Computed values

orthorhombic barium nickel fluoride (space group Cmc2₁)
functional: HSE06
calculated band gap: 6.2 eV